Calculated properties

Q: What does r2SCAN give for the point defect V<sub>Zn</sub><sup>0</sup> in Sc<sub>2</sub>Ag<sub>2</sub>Zn<sub>15</sub> [R-3m]?
A: The change in net spin moment caused by a single vacancy is 0.00 μ_B.

Task: estimate the r2SCAN+rVV10 result for the point defect V<sub>Te</sub><sup>0</sup> in Ag<sub>2</sub>Te<sub>2</sub>Se [R-3m].
Answer: change in net spin moment caused by a single vacancy 0.00 μ_B

Q: What does r2SCAN give for the point defect V<sub>N</sub><sup>0</sup> in Mg<sub>2</sub>TaN<sub>3</sub> [C2/m]?
A: The change in net spin moment caused by a single vacancy is 0.00 μ_B.

Task: estimate the r2SCAN result for the point defect V<sub>Ga</sub><sup>0</sup> in Ga<sub>3</sub>AlN<sub>4</sub> [Pm].
Answer: change in net spin moment caused by a single vacancy 3 μ_B

Task: estimate the r2SCAN+rVV10 result for the point defect V<sub>Te</sub><sup>0</sup> in PbY<sub>2</sub>Te<sub>4</sub> [Pnma].
Answer: change in net spin moment caused by a single vacancy 0.00 μ_B

Task: estimate the HSE06 result for the point defect V<sub>Se</sub><sup>0</sup> in CuZnGaSe<sub>3</sub> [Cm].
Answer: change in net spin moment caused by a single vacancy 0.00 μ_B

Q: What does r2SCAN give for the point defect V<sub>Nb</sub><sup>0</sup> in Ta<sub>2</sub>Nb<sub>5</sub>Co<sub>6</sub> [R-3m]?
A: The change in net spin moment caused by a single vacancy is 0.34 μ_B.

Q: What does HSE06+D3 give for the point defect V<sub>S</sub><sup>0</sup> in Bi<sub>3</sub>InS<sub>6</sub> [P2<sub>1</sub>/m]?
A: The change in net spin moment caused by a single vacancy is 0.00 μ_B.